First-principles data

DFT-r2SCAN run on hexagonal Tb1 Tc2 (space group P63/mmc) (remark: 4f moments left out) finished: magnetic moment = 0.00 μB per atom
r2SCAN+rVV10 run on orthorhombic bismuth selenide (space group Pmmn) (remark: the magnetic order is undecided) finished: magnetic moment = 0.03 μB per atom
r2SCAN+U run on Ca7Cu16PdO32 (space group P2) (remark: the magnetic order is undecided) finished: magnetic moment = 0.02 μB per atom
DFT-r2SCAN run on tetragonal Al9 Co10 Mn1 (space group I4/m) (remark: the magnetic order is undecided) finished: magnetic moment = 0.00 μB per atom
DFT-r2SCAN run on PdHf2S4 (space group C2/m) finished: magnetic moment = 0.00 μB per atom
DFT-r2SCAN run on K2Ba10Sb(BO3)6I (space group I4/mcm) finished: magnetic moment = 0.00 μB per atom
DFT-r2SCAN run on orthorhombic Li2 S2 Sr1 (space group Pnma) finished: magnetic moment = 0.00 μB per atom
r2SCAN+U+rVV10 run on wolframite-type nickel tungstate finished: magnetic moment = 0.00 μB per atom
DFT-HSE06 run on monoclinic Co2 Mg7 O9 (space group C2/m) finished: magnetic moment = 0.00 μB per atom
HSEsol run on Na2Sr2(O2)3 (space group C2/m) finished: magnetic moment = 0.00 μB per atom
DFT-r2SCAN run on Mn5Sc3Ti4O16 (space group Pm) finished: magnetic moment = 0.43 μB per atom
DFT-r2SCAN run on cubic Ge1 Tc2 W1 (space group Fm-3m) finished: magnetic moment = 0.00 μB per atom